DFT results

When tricarbonyl(trimethylenemethane)ruthenium adsorbed on a full inhibitor layer of bis(dimethylamino)dimethylsilane (bound by SiMe2(NMe2)2 + H* → SiC4H12N* + C2H7N; 0.7 per nm²) on methylated a-SiO2 slab modeling SiOCH, bearing 2.8 Si-CH3 groups and 1.4 OH groups per nm² (1.45 nm² cell, gas at 10 Pa) is calculated with transition-state theory on rev-vdW-DF2//r2SCAN+rVV10 (remark: not checked against measurements; one patch of a glass that a learned potential made; the slab may have a lower form; with estimated vibrations), the log10 of the equilibrium fractional coverage by the intact molecule at 250 °C, ignoring reactions is -9.3.
When (cyclopentadienyl)tris(dimethylamido)hafnium adsorbed on a full inhibitor layer of ethanol (bound by EtOH → C2H5O* + ½ H2; 6.7 per nm²) on pristine W(110) (1.48 nm² cell, gas at 10 Pa) is calculated with transition-state theory on optB88-vdW//r2SCAN+rVV10 (remark: not checked against measurements; with estimated vibrations), the log10 of the equilibrium fractional coverage by the intact molecule at 250 °C, ignoring reactions is -6.8.
When H2 adsorbed on amorphous Si3N4 surface with 4.3 NH2 and 4.3 NH groups per nm² after MoOF4 reacts with N-H* to form N-MoOF3* and release HF (1.16 nm² cell, gas at 10 Pa) is calculated with transition-state theory on r2SCAN+rVV10 (remark: not checked against measurements; one patch of a glass that a learned potential made; the slab has a lower form), the log10 of the equilibrium fractional coverage by the intact molecule at 250 °C, ignoring reactions is -7.9.